{"compound": "Pt3AlB", "space_group": "#167", "method": "r2SCAN", "electrons per atom (filled shells, Pt 5d)": 8.9, "band centre from the Fermi level (filled shells, Pt 5d) [eV]": -4.31, "electrons per atom (filled shells, Al 3p)": 2.1, "band centre from the Fermi level (filled shells, Al 3p) [eV]": -5.04, "electrons per atom (filled shells, B 2p)": 2.5, "band centre from the Fermi level (filled shells, B 2p) [eV]": -5.59}
{"compound": "PbV(OH)2F3", "space_group": "#2", "method": "r²SCAN+U+rVV10", "volume [Å³ per atom]": 11.4}